First-principles data

When Ag<sub>3</sub>RbTe<sub>2</sub> in P-3m1, trigonal is calculated with r2SCAN+rVV10, the formation energy is -0.4 eV atom⁻¹.
We ran AM05 on AlPd<sub>2</sub>Ba in P6<sub>3</sub>/mmc, hexagonal and found that its formation energy is -0.7 eV atom⁻¹.
When SrSb<sub>2</sub>O<sub>4</sub> in C2/m, monoclinic is calculated with optB88-vdW (remark: doubtful: it includes the strain energy of another functional's geometry), the formation energy is -2.1 eV atom⁻¹.
We ran HSE06 on Ta<sub>2</sub>Ti<sub>2</sub>C<sub>3</sub> in C2/m, monoclinic and found that its formation energy is -0.9 eV atom⁻¹.
When InMg<sub>2</sub>SbN<sub>4</sub> in Pmn2<sub>1</sub>, orthorhombic is calculated with r2SCAN (remark: doubtful: two programs disagree under PBEsol), the formation energy is -0.4 eV atom⁻¹.
We ran vdW-DF2 on Ga<sub>4</sub>YSr in F-43m, cubic and found that its formation energy is -0.3 eV atom⁻¹.
When BaAgSi3 in I4mm is calculated with PBEsol, the formation energy is -0.3 eV atom⁻¹.
We ran PBEsol on Mg<sub>2</sub>CaS<sub>3</sub> in Immm, orthorhombic and found that its formation energy is -1.7 eV atom⁻¹.
When MnRb<sub>2</sub>I<sub>4</sub> in I4/mmm, tetragonal is calculated with r2SCAN+rVV10 (remark: doubtful: it includes the strain energy of another functional's geometry), the formation energy is -1.5 eV atom⁻¹.
When Mg4GeSe5 in I4/m is calculated with PET-OMAD-S (machine-learned potential), the formation energy is -1.1 eV atom⁻¹.
When Zn<sub>4</sub>HgSeTe<sub>4</sub> in R3m, rhombohedral is calculated with LDA, the formation energy is -0.4 eV atom⁻¹.
We ran rMS-RPBEl on MgZn2F6 in P-31m and found that its formation energy is -2.5 eV atom⁻¹.
We ran r2SCAN+rVV10 on B4PN3 in Imm2 and found that its formation energy is -0.8 eV atom⁻¹.
We ran PET-OMAD-S (machine-learned potential) on CuTi<sub>3</sub> in Pm-3n, cubic and found that its formation energy is 0.0 eV atom⁻¹.
When Cd<sub>3</sub>PBr<sub>2</sub>Cl in Pm, monoclinic is calculated with r2SCAN, the formation energy is -0.8 eV atom⁻¹.
When In2Ga3AsBi4 in R3m is calculated with vdW-DF2, the formation energy is 0.0 eV atom⁻¹.